Computed values

r²SCAN+rVV10 predicts that Sr2ZnBi2 [Pbcm] has a bulk modulus of 34 GPa.
r²SCAN+U predicts that CrZrSbO6 [P42nm] has a bulk over shear modulus of 2.05, a longitudinal sound speed of 7.81 km/s, a transverse sound speed of 4.25 km/s, a mean sound speed of 4.74 km/s, a Debye temperature of 624 K and a minimum lattice thermal conductivity of 1.8 W/(m K).
r²SCAN+U predicts that orthorhombic VBaF5 [P2_12_12_1, #19] has a field gradient Vzz (Ba) of 2.71 ×10²¹ V/m², a field gradient's asymmetry (Ba) of 0.72, a quadrupole coupling size (Ba) of 15.5 MHz, a highest NQR line (Ba) of 8.38 MHz, a field gradient Vzz (V) of -8.53 ×10²¹ V/m² and a field gradient's asymmetry (V) of 0.38.
r²SCAN gives hexagonal Au5Zr [P-62m, #189] a states at the Fermi level per eV per atom of its element (Zr 4d) of 1.68 and a states at the Fermi level per eV per atom of its element (Au 5d) of 0.14.
r²SCAN+rVV10 gives cubic Na3SbSe4 a gap slope with pressure of -59.5 meV/GPa, a calculated gap slope with log volume of 1.44 eV, a calculated least direct gap slope with log volume of 1.44 eV and a hydrostatic bulk modulus of 24.2 GPa.
r²SCAN+rVV10 predicts that orthorhombic TeF4 [P2_12_12_1, #19] has a volume of 15.2 Å³ per atom.
r²SCAN gives rhombohedral AlCo3Sc2 [R-3m, #166] a quadrupole coupling size (Co) of 9.93 MHz, a highest NQR line (Co) of 2.03 MHz, a field gradient Vzz (Al) of -1.58 ×10²¹ V/m², a field gradient's asymmetry (Al) of 0.00, a quadrupole coupling size (Al) of 5.59 MHz and a highest NQR line (Al) of 1.68 MHz.
r²SCAN predicts that SrPt6B2 [P6/mmm] (remark: metallic, and in good metals electrons carry most of the heat) has an electronic thermal conductivity by Wiedemann Franz at 300 K of 87 W/(m K), a bulk over shear modulus of 3.52, a longitudinal sound speed of 4.11 km/s, a transverse sound speed of 1.87 km/s, a mean sound speed of 2.10 km/s, a Debye temperature of 245 K and a minimum lattice thermal conductivity of 0.67 W/(m K).
r²SCAN+rVV10 predicts that monoclinic BiLa4Te2Se [P2/m, #10] has a states at the Fermi level per eV per atom of its element (La 5d) of 0.73, a states at the Fermi level per eV per atom of its element (La 4f) of 0.16, a states at the Fermi level per eV per atom of its element (Bi 6s) of 0.003, a states at the Fermi level per eV per atom of its element (Bi 6p) of 0.10, a states at the Fermi level per eV per atom of its element (Te 5s) of 0.004 and a states at the Fermi level per eV per atom of its element (Te 5p) of 0.067.
r²SCAN+rVV10 predicts that La2YIn3Te6 [C2/m] has an elastic constant (C11) of 55.2 GPa, an elastic constant (C12) of 14.6 GPa, an elastic constant (C13) of 23.1 GPa, an elastic constant (C22) of 54.9 GPa, an elastic constant (C23) of 22.8 GPa and an elastic constant (C33) of 51.5 GPa.
r²SCAN+rVV10 gives NaLiWS4 [Cmcm] a calculated least direct gap with spin-orbit coupling of 2.04 eV.
r²SCAN gives tetragonal Ga2IrZr2 [P4/mnc, #128] a mean Bader charge (Zr) of 1.51 e, a mean Bader charge (Ir) of -1.57 e and a mean Bader charge (Ga) of -0.73 e.
r²SCAN shifted to the HSE06 gap predicts that monoclinic TlCeO5P [C2/c, #15] has an onset of direct absorption at 1 per μm of 3.16 eV, a calculated onset above band gap of 0.16 eV, an onset of direct absorption at 10 per μm of 3.36 eV, a direct absorption at 589 nm of 0.00 per μm and an efficiency of an ideal solar cell 0.5 μm thick by direct absorption of 3.0 %.
r²SCAN predicts that LuAlB4 [Cmmm] has a resistivity times mean free path along worst axis of 43.0 ×10⁻¹⁶ Ω m².
r²SCAN predicts that tetragonal Zn4Pd5V [P4/mmm, #123] has a nearest neighbours (Pd–Zn) of 2.64 Å and a nearest neighbours (V–Pd) of 2.73 Å.
r²SCAN gives orthorhombic Sn6CoSc2 [Cmmm, #65] a permittivity at 633 nm (ε1) of 0.93 and a permittivity at 633 nm (ε2) of 27.
r²SCAN+rVV10 gives triclinic C24H32Cl4N8O2Pt [P-1, #2] an electrons per atom (filled shells, C 2p) of 2.8, a band centre from the valence band top (filled shells, C 2p) of -4.74 eV, an electrons per atom (filled shells, O 2p) of 4.0, a band centre from the valence band top (filled shells, O 2p) of -5.63 eV, an electrons per atom (filled shells, Cl 3p) of 5.4 and a band centre from the valence band top (filled shells, Cl 3p) of -2.00 eV.
r²SCAN gives orthorhombic Fe13Si3 [Amm2, #38] a magnetisation of 2.03 T and a spin polarisation at Fermi level of -35 %.
r²SCAN+U gives orthorhombic MnYbNaO3 [Cmcm, #63] a hole mass (along a) of 4.9 m_e, a hole mass (along b) of 6.9 m_e and a hole mass (along c) of 7.3 m_e.
r²SCAN gives monoclinic Ir2RuSr6O12 [C2/m, #12] a site moments (Ru) of 1.14 μB and a site moments (Ir) of 0.44 μB.
r²SCAN predicts that tetragonal Ga4Cu3Y [P4/mmm, #123] has a volume of 16.4 Å³ per atom.
r²SCAN predicts that cubic IrWVTi [F-43m, #216] has an electrons per atom (filled shells, Ir 5d) of 7.8 and a band centre from the Fermi level (filled shells, Ir 5d) of -4.02 eV.
r²SCAN gives tetragonal SnAuPd6 [P4/mmm, #123] (remark: metallic, and in good metals electrons carry most of the heat) a bulk over shear modulus of 4.22, a longitudinal sound speed of 4.24 km/s, a transverse sound speed of 1.80 km/s, a mean sound speed of 2.03 km/s, a Debye temperature of 241 K and a minimum lattice thermal conductivity of 0.69 W/(m K).
r²SCAN gives monoclinic Al7Ag4 [C2/m, #12] a mean Bader charge (Ag) of -0.69 e and a mean Bader charge (Al) of 0.40 e.